First-principles data

Calculations on Mg vacancy in bridgmanite (MgSiO3) (space group Pnma) with r²SCAN with HSE06 band edges (remark: further charges may be stable) yield a number of singly occupied orbitals in the +3 charge state of 1, a number of singly occupied orbitals in the +2 charge state of 0.00, a number of singly occupied orbitals in the -1 charge state of 1 and a number of singly occupied orbitals in the -2 charge state of 0.00.

Calculations on Ag vacancy in AgSO3F (space group P21) (site 2a at 0.21 0 0.19) with r²SCAN with HSE06 band edges (remark: further charges may be stable; Its formation energy is below zero at every Fermi level, so either the crystal takes up this defect in bulk, or a competing phase that would limit it isn't listed) yield a number of singly occupied orbitals in the 0 charge state of 1 and a number of singly occupied orbitals in the -1 charge state of 0.00.

Calculations on N on O's site in Ba2ScSbO6 (space group Fm-3m) with r²SCAN with HSE06 band edges yield a number of singly occupied orbitals in the +1 charge state of 2, a number of singly occupied orbitals in the 0 charge state of 1 and a number of singly occupied orbitals in the -1 charge state of 0.00.

With r²SCAN with HSE06 band edges, we obtain for F on O's site in Li8PbO6 (space group R-3) a number of singly occupied orbitals in the +1 charge state of 0.00, a number of singly occupied orbitals in the 0 charge state of 1 and a number of singly occupied orbitals in the -1 charge state of 0.00.

With r²SCAN with HSE06 band edges, we obtain for an O vacancy defect (VO) in cubic antiperovskite Na$_3$OCl (remark: further charges may be stable) a number of singly occupied orbitals in the +2 charge state of 0.00, a number of singly occupied orbitals in the +1 charge state of 1 and a number of singly occupied orbitals in the 0 charge state of 0.00.

With r²SCAN with HSE06 band edges, we obtain for Si-site P (PSi) in monoclinic Cu$_2$SiS$_3$ (space group Cc) a number of singly occupied orbitals in the +1 charge state of 0.00, a number of singly occupied orbitals in the 0 charge state of 1 and a number of singly occupied orbitals in the -1 charge state of 0.00.

Calculations on interstitial B (B$_{\mathrm{i}}$) in c-boron nitride with r²SCAN with HSE06 band edges (remark: further charges may be stable) yield a number of singly occupied orbitals in the +3 charge state of 0.00, a number of singly occupied orbitals in the +1 charge state of 0.00, a number of singly occupied orbitals in the 0 charge state of 1 and a number of singly occupied orbitals in the -1 charge state of 0.00.

With r²SCAN+rVV10 with HSE06 band edges, we obtain for interstitial Se in Cd3BeSe4 (space group P-43m) a number of singly occupied orbitals in the +1 charge state of 1, a number of singly occupied orbitals in the 0 charge state of 0.00 and a number of singly occupied orbitals in the -2 charge state of 0.00.

With r²SCAN with HSE06 band edges, we obtain for a S vacancy defect (VS) in monoclinic CuBSeS (space group Cc) a number of singly occupied orbitals in the +2 charge state of 0.00, a number of singly occupied orbitals in the 0 charge state of 0.00, a number of singly occupied orbitals in the -1 charge state of 1 and a number of singly occupied orbitals in the -2 charge state of 0.00.

With r²SCAN with HSE06 band edges, we obtain for O vacancy in Ba4Hf3O10 (space group I4/mmm) (site 4e at 0 0 0.07) (remark: further charges may be stable) a number of singly occupied orbitals in the +2 charge state of 0.00, a number of singly occupied orbitals in the +1 charge state of 1 and a number of singly occupied orbitals in the 0 charge state of 0.00.

With r²SCAN with HSE06 band edges, we obtain for S-site N (NS) in orthorhombic IrSbS (space group Pbca) a number of singly occupied orbitals in the +1 charge state of 0.00, a number of singly occupied orbitals in the 0 charge state of 1 and a number of singly occupied orbitals in the -1 charge state of 0.00.

With r²SCAN with HSE06 band edges, we obtain for a Ru vacancy defect (VRu) in orthorhombic RuAsP (space group Pmn2$_1$) (remark: further charges may be stable) a number of singly occupied orbitals in the 0 charge state of 0.00 and a number of singly occupied orbitals in the -1 charge state of 1.

With r²SCAN+rVV10 with HSE06 band edges, we obtain for a Tl vacancy defect (VTl) in orthorhombic TlLaGeSe$_4$ (space group Pbca) (remark: further charges may be stable) a number of singly occupied orbitals in the 0 charge state of 1 and a number of singly occupied orbitals in the -1 charge state of 0.00.

Calculations on interstitial F in PdF4 (space group Fdd2) with r²SCAN with HSE06 band edges yield a number of singly occupied orbitals in the +1 charge state of 0.00, a number of singly occupied orbitals in the 0 charge state of 1 and a number of singly occupied orbitals in the -1 charge state of 0.00.

With r²SCAN with HSE06 band edges, we obtain for W vacancy in Mg3WN4 (space group Pmn21) (remark: further charges may be stable) a number of singly occupied orbitals in the +3 charge state of 1, a number of singly occupied orbitals in the +2 charge state of 0.00, a number of singly occupied orbitals in the +1 charge state of 1, a number of singly occupied orbitals in the 0 charge state of 0.00, a number of singly occupied orbitals in the -1 charge state of 1 and a number of singly occupied orbitals in the -2 charge state of 0.00.

Calculations on a H vacancy defect (VH) in monoclinic C$_8$H$_8$O$_2$ (space group P2$_1$/c) (site 4e at 0.39 0.67 0.68) with r²SCAN+rVV10 with HSE06 band edges yield a number of singly occupied orbitals in the +1 charge state of 0.00, a number of singly occupied orbitals in the 0 charge state of 1 and a number of singly occupied orbitals in the -1 charge state of 0.00.